Calculated properties

Crystal  Space group  Functional  Volume [Å³/atom]
CaAuZn2Si  I4mm  DFT-PBEsol  18.3
B3NP2  Imm2  DFT-PBEsol  9.5